First-principles data

Q: What does SOGGA give for a neutral S-site vacancy in barium zinc oxysulfide (space group Pca21) (supercell of 32 atoms)?
A: The calculated widest band gap in the vicinity of the Fermi level is 1.292 eV and the calculated HOMO-LUMO gap is 1.292 eV.
Measurements on undoped BaZnOS (orthorhombic) find a band gap of 3.9 eV.

Task: estimate the HSE result for Pd replacing Rh (next to 4 Mg, 6 Rh and 4 Ti) in MgRh3Ti2 (space group P4/mmm) (substituted fraction x = 1/12).
Answer: average DOS within approximately ±0.4 eV of the Fermi level 0.533 states/eV per atom

Q: What does r²SCAN give for SrPb2Te3 (space group Immm)?
A: The cell volume per atom is 36.0 Å³/atom.

Task: estimate the r²SCAN result for Al3GaN2PSb (space group Amm2).
Answer: unit cell dimension a 3.414 Å, cell length b 7.379 Å, cell parameter along the c axis 10.40 Å, crystal density 4.202 g/cm^3, average distance from each atom to its closest neighbor 2.101 Å and average bond length from Ga to its 2 closest atoms 2.083 Å